At the r²SCAN level, YPd5Ge in P4/mmm shows an ε′(633 nm) of 6.8 and an ε″(633 nm) of 27. According to r²SCAN, the yttrium iridium copper germanide Y2Ir3CuGe4 in No. 115 has an ε′(633 nm) of -6.1 and an ε″(633 nm) of 11. According to r²SCAN, Mg6Pd5Pt in Cmmm has an ε′(633 nm) of -9.8 and an ε″(633 nm) of 9.9. According to r²SCAN+rVV10, the strontium palladium arsenide Sr2PdAs2 in No. 12 has an ε′(633 nm) of 10 and an ε″(633 nm) of 9.3. At the r²SCAN level, the Ca-Mg-Ga compound Ca5Mg2Ga in No. 55 shows an ε′(633 nm) of -9.4 and an ε″(633 nm) of 8.2. At the r²SCAN level, the Ca-La-Pt-Cu compound CaLaPtCu in No. 216 shows an ε′(633 nm) of 4.6 and an ε″(633 nm) of 14. At the r²SCAN level, MgCrON in No. 123 shows an ε′(633 nm) of 9.9 and an ε″(633 nm) of 2.0. According to r²SCAN, Hf3Ru3GeAs2 in No. 189 has an ε′(633 nm) of 15 and an ε″(633 nm) of 25.